r²SCAN gives Hf2MnPt9 (space group P4/mmm) a Hf-5d N(EF) per eV per Hf atom of 0.18, a Mn-3d N(EF) per eV per Mn atom of 0.19 and a Pt-5d N(EF) per eV per Pt atom of 0.58.